Computed values

When Ca2CuSi3 (space group Fmmm) is calculated with r²SCAN, the theoretical density is 3.12 g/cm^3, the E_compound − E_competing phases is -77 meV atom⁻¹, the cohesion energy is 4.25 eV/atom and the electronic density of states at the Fermi level N(EF) is 0.13 per eV per atom.
We ran r2SCAN+rVV10 on TlLa2I2 (space group R-3m) and found that its theoretical density is 6.29 g/cm^3, its E_compound − E_competing phases is 38 meV atom⁻¹, its cohesion energy is 3.93 eV/atom and its electronic density of states at the Fermi level N(EF) is 0.49 per eV per atom.
We ran r²SCAN on Mg2HfZr2 (space group R-3m) and found that its theoretical density is 5.91 g/cm^3, its E_compound − E_competing phases is 63 meV atom⁻¹, its cohesion energy is 4.20 eV/atom and its electronic density of states at the Fermi level N(EF) is 0.84 per eV per atom.
When Mg5NbRh6 (space group Cmmm) is calculated with r²SCAN, the theoretical density is 7.73 g/cm^3, the E_compound − E_competing phases is -21 meV atom⁻¹, the cohesion energy is 4.55 eV/atom and the electronic density of states at the Fermi level N(EF) is 0.39 per eV per atom.
We ran r2SCAN+rVV10 on Th4Ge3N2 (space group C2/m) and found that its theoretical density is 9.13 g/cm^3, its E_compound − E_competing phases is 42 meV atom⁻¹, its cohesion energy is 6.50 eV/atom and its electronic density of states at the Fermi level N(EF) is 0.13 per eV per atom.
We ran r²SCAN on Ca4MgCu (space group F-43m) and found that its theoretical density is 2.13 g/cm^3, its E_compound − E_competing phases is 14 meV atom⁻¹, its cohesion energy is 2.38 eV/atom and its electronic density of states at the Fermi level N(EF) is 0.94 per eV per atom.
When orthorhombic perovskite SrZrO3 (space group Pnma) is calculated with PBEsol, the theoretical density is 5.51 g/cm^3 and the E_compound − E_competing phases is -34 meV atom⁻¹. Measurements on it find a density of 5.48 g/cm³.
We ran r2SCAN+rVV10 on K8Pb3CdCl16 (space group C2/m) and found that its theoretical density is 3.21 g/cm^3, its E_compound − E_competing phases is 15 meV atom⁻¹ and its cohesion energy is 3.33 eV/atom.